Calculations on arsenic telluride (As<sub>2</sub>Te<sub>3</sub>) [Pnma] with r2SCAN+rVV10 yield an electron effective mass m* of 0.17 m_0. When As2Te3 (C2/m) is measured, the electron mass is 0.36 m_e (300 K).